DFT results

PBEsol predicts that grain-boundary diffusion of Mo along the (11-23)[1-100] symmetric tilt boundary of hcp Ru (remark: the same calculation in r2SCAN missed its lab check) has an energy difference between substitutional Mo and the most stable state of Mo there of 0.00 eV, an energy of the Mo_Ru–V_Ru pair relative to the most stable Mo state there of 1.77 eV and a relative energy of the Mo interstitial or interstitialcy, referenced to the most stable Mo state there of 1.78 eV.
RPBE gives Mo diffusion along the Σ3(112)[1-10] symmetric tilt GB in fcc Rh (remark: the same calculation in r2SCAN missed its lab check) an energy difference between substitutional Mo and the most stable state of Mo there of 0.00 eV, an energy of the Mo_Rh–V_Rh pair relative to the most stable Mo state there of 1.36 eV and a relative energy of the Mo interstitial or interstitialcy, referenced to the most stable Mo state there of 2.42 eV.